DFT results

1. Ba2Sr4Bi3O2 (I4/mmm): r²SCAN+rVV10 reflectance (450 nm) 31 %, reflectance (550 nm) 23 %, reflectance (633 nm) 19 %, reflectance (650 nm) 18 %
2. ScZrRuCu (F-43m, No. 216): r2SCAN meta-GGA reflectance (450 nm) 44 %, reflectance (550 nm) 47 %, reflectance (633 nm) 53 %, reflectance (650 nm) 53 %
3. ThReB4 (Cmmm): r2SCAN meta-GGA reflectance (450 nm) 42 %, reflectance (550 nm) 41 %, reflectance (633 nm) 44 %, reflectance (650 nm) 44 %
4. Hf2CoIn (C2/m, No. 12): r2SCAN meta-GGA reflectance (450 nm) 46 %, reflectance (550 nm) 48 %, reflectance (633 nm) 53 %, reflectance (650 nm) 54 %
5. Ni3Te2 (Ibam): r2SCAN meta-GGA reflectance (450 nm) 48 %, reflectance (550 nm) 55 %, reflectance (633 nm) 59 %, reflectance (650 nm) 60 %
6. HfTi4Ru (C2/m, No. 12): r2SCAN meta-GGA reflectance (450 nm) 55 %, reflectance (550 nm) 57 %, reflectance (633 nm) 55 %, reflectance (650 nm) 55 %
7. Ti2WIn (P4/mmm, No. 123): r2SCAN meta-GGA reflectance (450 nm) 51 %, reflectance (550 nm) 53 %, reflectance (633 nm) 52 %, reflectance (650 nm) 52 %
8. ZrTiZnN (Cmcm): r2SCAN meta-GGA reflectance (450 nm) 48 %, reflectance (550 nm) 55 %, reflectance (633 nm) 56 %, reflectance (650 nm) 56 %